First-principles data

- Sr2MnRuO6 (space group I4/m): r2SCAN mass density 5.99 g/cm³, energy relative to competing phases 12 meV/atom, energy of cohesion 5.35 eV atom⁻¹, electronic density of states at the Fermi level N(EF) 0.09 per eV per atom